Calculated properties

CdZn2Te2Se (P3m1) / PBE / CdZn2Se3–CdZn2Te3 mixing energy (P3m1 endmembers as reference) 27.99 meV atom⁻¹